compound	system	method	remark	result
reduced-density amorphous InGaZnO4 (ρ = 5.53 g cm⁻³)	O atom (bonded to 2 In and 1 Ga at 1.81 to 2.17 Å), pristine structure from quench run 6	HSE06 on r2SCAN geometries	such values missed their lab check; a learned potential made the glass	C_Q(¹⁷O) 5.12 MHz
(111) face of β-PbF2	reaction Pb* + F* + Hacac(g) → Pb(acac)* + HF(g) at a top Pb atom (originally bonded to 7 F), surface unit cell of 1.35 nm²	RPBE//r2SCAN+rVV10	not checked against measurements	reaction energy of ligand uptake 1.62 eV